1. ordered Ga0.25Al0.75P (P-43m): DFT-LDA atomic volume 20.1 A^3/atom